ZrTi2SnS8 (No. 156) by r²SCAN+rVV10 → calculated widest band gap in the vicinity of the Fermi level 0.626 eV, calculated highest occupied to lowest unoccupied eigenvalue gap 0.626 eV
Ba5Al6 (No. 187), neutral Al-on-Ba antisite (14-fold site), 33-atom supercell by r²SCAN → mean density of states in a window of roughly ±0.4 eV centred on EF 0.652 states/eV per atom
Mg2La3In4 (No. 12), (010) face, d_slab = 5.0 Å by SG4 (remark: doubtful: it includes the strain energy of another functional's geometry) → surface energy 0.99 J/m^2
W8Mo (No. 139), neutral W vacancy defect (next to 2 Mo and 6 W), 27-site supercell, μ_W at the W-rich limit by r²SCAN+SOC (remark: doubtful) → defect formation enthalpy ΔHf 3.82 eV
Li2RaGeSe4 (I-42m) by r²SCAN → calculated Eg 1.87 eV
BiAsS3 (Pnma) by vdW-DF3-opt2 (remark: doubtful: it includes the strain energy of another functional's geometry) → formation enthalpy -0.34 eV/atom
V3C2Si (P63/mmc), As substituting for Si, 1 in 8 by GGA-PBEsol → substitutional energy 0.49 eV
MnCoPt2Ni2 (P2/m), (001) surface, 6.3 Å film by BEEF-vdW → calculated Eg 0.00 eV
CaScHf2N4 (No. 74), neutral Hf vacancy defect (site 2 of 2), 32 atoms per supercell, pure elements as reference by r²SCAN → defect formation enthalpy ΔHf 7.00 eV
HfZr2Ag (No. 123) by vdW-DF-cx → mean density of states in a window of roughly ±0.2 eV centred on EF 0.778 states/eV per atom
BaSrY2O5 (No. 8) by r²SCAN → volume 16.8 Å3/atom
magnesia (MgO) (No. 186), (11-20) face, d_slab = 4.9 Å by vdW-DF → ionisation energy 5.19 eV [lab value: MgO (Fm-3m): ionisation energy = 6.7 eV (MIES)]
VPtSe3Te (No. 6), 2D form, 1L nanosheet by r²SCAN+D3(BJ) → mean density of states in a window of roughly ±0.2 eV centred on EF 0.063 states/eV per atom, spin polarization P close to the Fermi level 1.46 %, maximum local spin moment 1.292 μ_B
Cs2K2SnGeF12 (C2) by r²SCAN → electron band mass 0.74 m0
La2Zr3Zn2 (No. 160), (11-20) face, d_slab = 7.6 Å by r²SCAN+SOC → mean density of states in a window of roughly ±0.2 eV centred on EF 1.105 states/eV per atom
Sc2PdCu2 (No. 127), (101) face, d_slab = 12.3 Å by r²SCAN → mean density of states in a window of roughly ±0.2 eV centred on EF 0.758 states/eV per atom
Ta4NbFe (No. 12) by HSE → mean density of states in a window of roughly ±0.4 eV centred on EF 0.756 states/eV per atom, spin polarization P close to the Fermi level -12.67 %, maximum local spin moment 2.754 μ_B, alloy formation enthalpy from the C2/m parent compounds Ta5Fe and Nb5Fe -18.99 meV/atom
Pb5SnS5Te (P3m1), neutral Sn-on-Pb antisite (site 5 of 5), 36-atom cell, from the pure elements by rVV10 → defect formation enthalpy ΔHf 0.16 eV
AuIn4Sb (No. 166), (11-20) face, d_slab = 4.6 Å by HSE → calculated Eg 0.00 eV
La2AgSi3 (Fmmm), Y substituting for La (next to 4 Ag and 8 Si), 1 in 8 by r²SCAN+SOC (remark: doubtful: it includes the strain energy of another functional's geometry) → substitutional energy 0.30 eV
Ta5RhPt4 (No. 123) by MACE-MPA-0 (machine-learned potential) → lowest zone-center optical phonon frequency (negative if imaginary) 40.12 1/cm
Ta2Co (No. 140), Mg substitutional on Co, 1/8 substitution by GGA-PBEsol → mean density of states in a window of roughly ±0.4 eV centred on EF 0.960 states/eV per atom
Ba2ScO4 (No. 139), (001) face, d_slab = 19.8 Å by HSE → work function 4.76 eV
Mg7Sc7P2Se12 (No. 1), intermediate pair configuration by r²SCAN → mean density of states in a window of roughly ±0.4 eV centred on EF 0.487 states/eV per atom